| Crystal | Symmetry | Functional | Result |
|---|---|---|---|
| Na5AgP2 | P63/mmc | r²SCAN | m_e* 0.46 m_0 |
| PdPtSn | P63/mmc | r²SCAN | formation energy per atom -0.48 eV per atom |
| SrFeSn3 | I4mm | r²SCAN | intensity reflection coefficient at 450 nm 55 %; intensity reflection coefficient at 550 nm 57 %; intensity reflection coefficient at 633 nm 56 %; intensity reflection coefficient at 650 nm 55 % |
| BaSm2NiO5 | Immm | r2SCAN+U | Ni–O nearest-neighbor distance 1.90 angstrom; Sm–O nearest-neighbor distance 2.32 angstrom; Ba–O nearest-neighbor distance 2.93 angstrom |